Q: What does HSE06 give for a (0001)-oriented film of In3Au2 (about 13 Å thick)?
A: The DOS near EF (about ±0.2 eV) is 0.310 states/eV per atom.

Q: What does HSE06 give for a (0001)-oriented film of Pb3Ba (about 14 Å thick, with Sb for the outermost Pb)?
A: The DOS near EF (about ±0.2 eV) is 0.532 states/eV per atom.

Task: estimate the r2SCAN result for the (110) surface of Pt2Pd in I4/mmm (3.9 Å film) (remark: doubtful).
Answer: DOS near EF (about ±0.2 eV) 1.761 states/eV per atom

Q: What does r2SCAN give for a SnAuSc(10-10) slab in P63mc, no. 186 (7.8 Å film)?
A: The DOS near EF (about ±0.2 eV) is 0.536 states/eV per atom.

Q: What does PBEsol give for an Au3Ca2Sr(110) slab in P4/mmm, no. 123 (5.1 Å film) (remark: doubtful)?
A: The DOS near EF (about ±0.2 eV) is 0.768 states/eV per atom.

Task: estimate the r2SCAN result for the (101) surface of Ti5In4Al in P4/mmm (5.8 Å film).
Answer: DOS near EF (about ±0.2 eV) 1.459 states/eV per atom

Task: estimate the r²SCAN+SOC result for a SnCuAu4Mg2(10-10) slab in R-3m, no. 166 (5.3 Å film) (remark: doubtful).
Answer: DOS near EF (about ±0.2 eV) 0.356 states/eV per atom

Q: What does N12 give for GaPdY2 in P4/mmm, no. 123?
A: The DOS near EF (about ±0.2 eV) is 0.582 states/eV per atom and the mean carrier speed at the Fermi energy is 4.091 10⁵ m/s.

Task: estimate the r2SCAN result for a ZnPt5Ta4(101) slab in P4/mmm, no. 123 (5.6 Å film) (remark: doubtful).
Answer: DOS near EF (about ±0.2 eV) 0.716 states/eV per atom

Task: estimate the r²SCAN+SOC result for Nb4Ta3 in I4/mmm, no. 139.
Answer: DOS near EF (about ±0.2 eV) 1.391 states/eV per atom

Q: What does PBEsol give for the (100) surface of HfWTi2O8 in Cmmm (9.9 Å film) (remark: doubtful: the cells may differ in a second way, such as a distortion that only some of them made, so their differences needn't come from the stated change)?
A: The DOS near EF (about ±0.2 eV) is 0.484 states/eV per atom.

Q: What does r²SCAN+SOC give for the (10-10) surface of TiPdSi in P-62m (14.7 Å film)?
A: The DOS near EF (about ±0.2 eV) is 0.714 states/eV per atom.